When MnNiP2S6 (C2, #5) is calculated with LDA, the largest spin moment on one atom is 3.867 μB.
In the lab, HfC (Fm-3m) shows a bulk modulus of 241 GPa (298 K). When B1 hafnium carbide is calculated with MACE-MPA-0 (machine-learned potential), the bulk modulus is 288 GPa.